With DFT-r2SCAN, we obtain for In6AlGaS8 in Amm2 (+2.4% biaxial strain in the (010) plane, other dimensions held) an avg. NN distance r_NN of 2.481 angstrom, a shortest Ga–X distance (X in the first shell) of 2.290 angstrom and a longest Ga–neighbour distance in the first coordination sphere of 2.310 angstrom.